Computed values

When the band of the bend of OH bonded to Si (mixed with the Si-O stretch of OH bonded to Si; motion of the slab's own bonds; the 3rd highest in wavenumber of 3 such; one mode per cell) at the reacting site before the step O-H* + Si(nPr)(OMe)3 → O-Si(nPr)(OMe)2* + MeOH on amorphous SiO2 with 4.1 OH/nm² (cell area 1.5 nm²) is calculated with rev-vdW-DF2 (remark: not checked against measurements; one small patch, and a learned potential made the glass; less sure, as it couples to atoms that were held), the per-cell infrared absorption intensity for light polarized normal to the surface is 22 km/mol.